Computed values

PBEsol + Landauer transport predicts that O at the asymmetric 33.6° grain boundary (-2 -13 5)/(-3 -3 2) (Σ33) in bcc Mo (lowest arrangement found, 5.73 solute atoms per nm²) (remark: the same calculation in r2SCAN missed its lab check on pure metals' clean boundaries; a lower structure may exist) has a specific resistance added to the clean boundary's of 0.278 fΩ m², a specific resistance of 1.09 fΩ m², a mean electron reflection probability (incident from the (-2 -13 5) grain) of 58.1 %, a mean electron reflection probability (incident from the (-3 -3 2) grain) of 57.4 % and a Landauer conductance per area of 0.5297 ×10¹⁵ S/m². r2SCAN + Landauer transport predicts that Ni at a (11-22)[1-100] STGB in hcp Ru (substitutional solute on the Ru site, 1.06 atoms nm⁻²) (remark: this method missed its lab check on pure metals' clean boundaries; may not be converged) has a specific resistance added to the clean boundary's of 0.034 fΩ m², a specific resistance of 0.426 fΩ m², a mean electron reflection probability of 41.7 % and a Landauer conductance per area of 0.9795 ×10¹⁵ S/m². LDA + Landauer transport gives manganese at a coherent Σ3 (111)[1-10] twin boundary in face-centered cubic copper (substitutional solute on the Cu site, 3.01 atoms nm⁻²) (remark: the same calculation in r2SCAN missed its lab check on pure metals' clean boundaries; the solute hardly binds there; the solute's site lies off the boundary plane; what a magnetic solute adds depends strongly on the functional; may not be converged) a specific resistance added to the clean boundary's of 0.174 fΩ m², a specific resistance of 0.199 fΩ m², a mean electron reflection probability of 18.2 % and a Landauer conductance per area of 0.9131 ×10¹⁵ S/m². r2SCAN + Landauer transport predicts that interstitial C at the Σ3 (112)[1-10] symmetric tilt grain boundary in CsCl-type NiAl (4.98 solute atoms per nm²) (remark: this method missed its lab check on pure metals' clean boundaries) has a specific resistance added to the clean boundary's of 0.504 fΩ m², a specific resistance of 0.794 fΩ m², a mean electron reflection probability of 45.4 % and a Landauer conductance per area of 0.5716 ×10¹⁵ S/m².